Q: What does r²SCAN give for tetragonal BeB2S4 (space group I-4, no. 82)?
A: The crystallographic density D_x is 2.66 g cm⁻³, the formation energy with respect to competing phases is 35 meV/atom and the E_coh is 4.67 eV per atom.

Task: estimate the ensemble Monte Carlo (on r2SCAN's valleys corrected by HSE06) result for inverse spinel magnesium orthostannate (space group Imma, no. 74) (bands: hse06, direction: fastest, kelvin: 300, field: 100, length: 50).
Answer: average electron velocity over the first 50 nm at 100 kV/cm 1.16 10⁷ cm/s and electron drift mobility in the field direction from Monte Carlo simulation 280 cm2/V·s

Q: What does Boltzmann equation in the hybrid HSE06 give for Nowotny–Juza lithium zinc phosphide (temperature: 300)?
A: The Tr(κ_ph)/3 at 300 K at the HSE06 level is 9.2 W m⁻¹ K⁻¹, the lowest directional lattice thermal conductivity at 300 K from the Boltzmann transport equation with HSE06 is 9.18 W m⁻¹ K⁻¹, the ratio of maximum to minimum directional lattice thermal conductivity at 300 K from the Boltzmann transport equation with HSE06 is 1.00, the average phonon linewidth-to-frequency ratio at 300 K from the Boltzmann transport equation with HSE06 is 2.70 % and the HSE06 BTE fraction of phonon thermal conductivity arising from intermode tunneling at 300 K is 1.00 %.

Task: estimate the r2SCAN+rVV10 result for Cs2CdGeTe4 (space group Pca21).
Answer: net magnetic moment μ 0.0 μ_B/atom

Q: What does r²SCAN give for the (110) surface of Fe5CoB2 (space group I-4m2)?
A: The E_surf is 2.6 J/m^2.

Task: estimate the r²SCAN result for BaSrHgSn (space group Amm2).
Answer: bulk modulus K 28 GPa

Task: estimate the Meep, on r2SCAN+rVV10 result for orthorhombic Ag2Ru3Te6S (space group Pmn21, no. 31) (gap: HSE06, wavelength: 365, period: 100, width: 30, height: 150).
Answer: ER of the wire-grid polarizer (WGP) at 365 nm 41.4 dB and transmission of the wire grid at 365 nm 62 %

Experiment gives NbSi2 (P6222) a work function of 4.18 eV (298 K).
Task: estimate the PBEsol result for the (11-22) surface of C40 NbSi2 (space group P6222).
Answer: E_vac − E_F 4.5 eV